DFT results

rock-salt cadmium oxide(001) surface, 7.2 Å thick by optB86b-vdW => work function 5.2 eV
WMoS3Se [P3m1], vanadium-on-tungsten substitution, site fraction 1/4 by rev-vdW-DF2 => calculated widest gap near the Fermi level 0.619 eV, calculated gap between filled and empty levels 0.000 eV